## Nb3Te (100)/Ba2HfS4 (001) interface
r2SCAN+rVV10 with HSE06 band edges results
remark: this method failed a lab check: a barrier's change between two metals on one substrate
electron barrier: -0.96 eV
hole barrier: 2.59 eV

## ZnGeAs2 (110) on top of CuAlSe2 (110)
r2SCAN+rVV10 with HSE06 band edges results
remark: not checked against measurements
valence offset (film less substrate): 0.84 eV
conduction offset (film less substrate): -0.45 eV

## CuGaS2 (101)/BeO (11-20) stack
r2SCAN+rVV10 results
work of separation: 0.31 J/m²
shortest distance across: 2.13 Å
interface dipole: 0.71 eV

## ScSi on Si(111), with segregated Ba
r2SCAN with HSE06 band edges results
remark: this method failed its lab check
electron barrier: 0.53 eV
hole barrier: 0.59 eV

## interfacial indium impurity on germanium lattice sites, NiGe(101) on Ge(111), at a coverage of 1.79 × 10¹⁴ atoms cm⁻²
DFT-r2SCAN results
remark: an idealized interface; this method failed its lab check
segregation energy (from the interior of Ge): -1.13 eV
segregation energy (from the interior of NiGe): -0.70 eV
partition energy (inside NiGe less inside Ge): -0.44 eV

## Pnma GaO2H(100) on Pm-3m LaAlO3(110)
r2SCAN+rVV10 results
work of separation: 1.76 J/m²
shortest distance across: 1.87 Å
interface dipole: 0.34 eV

## Tl (0001)/β-silicon nitride-structured Si3N4 (0001)
r2SCAN+rVV10 results
remark: this method failed its lab check
work of separation: 0.66 J/m²
work of adhesion (at most twice the metal's surface energy): 0.66 J/m²

## Pt (001)/SnO2 (101)
r2SCAN+rVV10 results
spacing: 1.60 Å

## Rh/c-BN (001) interface
DFT-r2SCAN results
interface energy: 4.23 J/m²

## interface of In0.0625Ga0.9375As0.125Sb0.875 with InAs, strained to InAs (001)
HSE06 with spin–orbit coupling results
electron barrier from the first layer into the second: -0.703 eV
hole barrier from the first layer into the second: 0.554 eV
theoretical first layer's gap: 0.449 eV
theoretical second layer's gap: 0.300 eV

## NdS (100)/La2SiO5 (010) interface
r2SCAN+rVV10 with HSE06 band edges results
remark: this method failed a lab check: a barrier's change between two metals on one substrate; 4f levels left out
electron barrier: 1.47 eV
hole barrier: 4.77 eV

## Na (100)/CuGaO2 (01-12) stack
r2SCAN+rVV10 results
remark: this method failed a lab check: work of separation
work of separation: 0.64 J/m²